Crystal; Symmetry; Case; Functional; Remark; Isotropic hyperfine interaction with the ²⁹Si nucleus [MHz]; Axial component b of the ²⁹Si hyperfine tensor (A∥ = a + 2b) [MHz]
diamond cubic Si; No. 227; Nbᵢ defect, charge +2, spin 3/2, about Td symmetry, nucleus: Si with 4 Si at 2.35 to 2.36 Å, 4.54 Å from the atom with the most spin, mean of 12 alike; r²SCAN on HSE06 geometries; "sensitive to the k-mesh; the isotropic part lacks core polarization"; -1.58; 0.18